First-principles data

Hf2RhHg3 (P4mm) | r2SCAN (remark: doubtful: two programs disagree under PBEsol) | refractive index at 589 nm: 3.291 | extinction coefficient at 193 nm: 1.997
TiNi3 (Fm-3m) | r2SCAN (remark: doubtful: two programs disagree under PBEsol) | refractive index at 589 nm: 3.787 | extinction coefficient at 589 nm: 3.099 | extinction coefficient at 193 nm: 1.842
Ti3Fe4Ga (P4/mmm) | r2SCAN (remark: doubtful: two programs disagree under PBEsol) | refractive index at 589 nm: 5.153 | extinction coefficient at 589 nm: 2.948 | extinction coefficient at 193 nm: 2.407
Ti4Co3IrSb4 (P-43m) | HSE06 (remark: doubtful: two programs disagree under PBEsol) | refractive index at 589 nm: 4.699 | extinction coefficient at 589 nm: 0.078
TaRh (Pm-3m) | PBEsol | refractive index at 589 nm: 1.628
Ag3Sn2Sb (P4/mmm), cell parameters taken from Cu3Sn2Sb | PBEsol (remark: doubtful) | refractive index at 589 nm: 2.170
MgIn2HfN4 (P2/m) | PBEsol (remark: doubtful: two programs disagree under PBEsol) | refractive index at 589 nm: 3.371 | extinction coefficient at 193 nm: 1.808
KAgCl3 (R-3c), R3c starting geometry | PBEsol | refractive index at 589 nm: 0.813 | extinction coefficient at 589 nm: 0.903 | refractive index at 193 nm: 1.794 | extinction coefficient at 193 nm: 0.398
Ba3In2O6 (I4/mmm), -0.8% biaxial strain in the (001) plane | HSE06 | refractive index at 589 nm: 2.035 | extinction coefficient at 589 nm: 0.000 | refractive index at 193 nm: 2.307 | extinction coefficient at 193 nm: 0.379
HgTe (P63/mmc), at 4 GPa | PBEsol | refractive index at 589 nm: 4.323 | refractive index at 193 nm: 1.331 | extinction coefficient at 193 nm: 1.661; vs measured: HgTe (F-43m) at ambient pressure: refractive index = 3.7
Mn2IrCo2PdGa2 (P-4m2) | r2SCAN (remark: doubtful: two programs disagree under PBEsol) | refractive index at 589 nm: 3.758 | extinction coefficient at 589 nm: 2.694
Pb3HgTe4 (P4/mmm), under 4 GPa | rMS-RPBEl (remark: doubtful) | refractive index at 589 nm: 4.144 | extinction coefficient at 589 nm: 4.761
VMo2 (P21/m) | PBEsol (remark: doubtful: two programs disagree under PBEsol) | refractive index at 589 nm: 3.960 | extinction coefficient at 589 nm: 4.172 | extinction coefficient at 193 nm: 3.007
Pt4CuAl5 (P4/mmm) | r2SCAN (remark: doubtful: two programs disagree under PBEsol) | refractive index at 589 nm: 2.067 | refractive index at 193 nm: 1.956
Ti3Fe4Sn (P4/mmm) | r2SCAN (remark: doubtful: two programs disagree under PBEsol) | refractive index at 589 nm: 4.979 | extinction coefficient at 589 nm: 3.105 | extinction coefficient at 193 nm: 2.354
ScSiIO6 (P312) | PBEsol (remark: doubtful: two programs disagree under PBEsol) | refractive index at 589 nm: 3.857 | extinction coefficient at 589 nm: 0.572